Simulation summary

Sn3SiC2 [P3m1] by rVV10 -> density of states within about 0.2 eV of the Fermi level 0.287 states/eV per atom
PdBrCl [Cc] by DFT (LDA) -> volume 22.1 Å³/atom